Crystal  Symmetry  Functional  Formation energy [eV/atom]
NiCo₃Al₂  P4/mmm  DFT-PBEsol  -0.3